First-principles data

According to r²SCAN, Al2(SeO3)3 (P63/m) (at 300 K) has a lattice thermal conductivity within one 100 nm grain (a) of 1.9 W/(m K), a lattice thermal conductivity within one 100 nm grain (b) of 1.9 W/(m K) and a lattice thermal conductivity within one 100 nm grain (c) of 7.8 W/(m K).
According to r²SCAN, antimony pentoxide (C2/c) (at 300 kelvin) has a lattice thermal conductivity within one 100 nm grain (a) of 7.4 W/(m K), a lattice thermal conductivity within one 100 nm grain (b) of 9.6 W/(m K) and a lattice thermal conductivity within one 100 nm grain (c) of 11 W/(m K).